DFT results

Crystal & Case & Theory & Remark & Result \\
\hline
a-SiO$_2$ (4.1 Si-CH$_3$/nm²) & (dimethylamino)trimethylsilane adsorbed, surface cell area 1.45 nm² & transition-state theory on rev-vdW-DF2//r²SCAN+rVV10 & not checked against measurements; one patch of a glass that a learned potential made; the slab may have a lower form & Arrhenius activation energy for molecular desorption (250 °C) 0.47 eV; log10 of the first-order rate constant for molecular desorption in s⁻¹ at 150 °C 11.6; log10 of the first-order rate constant for molecular desorption in s⁻¹ at 250 °C 12.7 \\
isolated Ca⁰–Sn⁰ atom pair & lowest electronic state found, classical scattering, repulsive part of the potential, vs. center-of-mass energy & scalar-relativistic Hartree-Fock & not checked against measurements & cross section for momentum transfer at an energy of 100 eV 4.86 Å²; cross section for momentum transfer at an energy of 300 eV 2.80 Å²; cross section for momentum transfer at an energy of 1000 eV 1.43 Å²; cross section for momentum transfer at an energy of 3000 eV 0.710 Å² \\
monoclinic ZrO$_2$, space group P21/c, doped with neodymium (12.5% of cation sites) and containing 3.12% compensating oxygen vacancies & zero external stress, random alloy modelled by one Zr$_{28}$Nd$_4$O$_{62}$ SQS & r²SCAN+rVV10 & not checked against measurements & mean optical dielectric constant 4.77 \\
TiSi$_2$(001) (Strukturbericht C54, clean surface) & C atom (in C3H9Si; bonded to 3 H and Si, and to Ti of the surface) of reacted SiMe3Cl (split into C3H9Si (on Si and Ti) and Cl (on Ti)), adsorbed at a surface density of 0.64 × 10¹⁴ per cm² & r²SCAN on r²SCAN+rVV10 geometries & the thin slab distorts; the surface is metastable, as it has a lower form; other products may be lower & Bader effective charge of carbon in the ground state -0.77 e; net Bader charge of the core-ionized carbon atom, core-hole charge included -1.45 e; adsorbate Bader electron gain in the core-hole state (overstates charge transfer) 0.68 \\